When an isolated slab with 8 metal-atom layers built from bulk ferroelectric Pca21 HfO$_2$ in the (011) orientation (spontaneous polarization along c, positive termination takes up 1 OH⁻ and negative termination 1 H⁺, both per 37 Å²) is calculated with HSE06 on r2SCAN+rVV10 geometries (remark: not checked against measurements), the γ$_{surf}$ (mean of both faces, relative to the crystal and free H2O at 0 K) is 1.13 J/m^2, the excess energy over the bulk monoclinic (P21/c) polymorph and free H$_2$O molecules at 0 K is 399.2 meV per cation and the relative energy of the parent bulk polymorph, referenced to bulk monoclinic P21/c is 72.4 meV per cation.
We ran PBEsol on r2SCAN+rVV10 geometries on a free-standing (101) slab of tetragonal (P42/nmc) ZrO$_2$ with 5 cation layers (NH$_3$ adsorbed on both surfaces at 3 per 45 Å² each, indexed to lattice parameters 3.6, 3.6 and 5.2 Å) (remark: not checked against measurements; it may have no barrier to the lower form; only metastable) and found that its γ$_{surf}$ (mean of both faces, relative to the crystal and free NH3 at 0 K) is 0.30 J/m^2, its excess energy over the bulk monoclinic (P21/c) polymorph and free NH$_3$ molecules at 0 K is 164.3 meV per cation and its [E(slab + n NH$_3$) − E(bare slab) − n E(NH$_3$)]/n is -0.841 eV.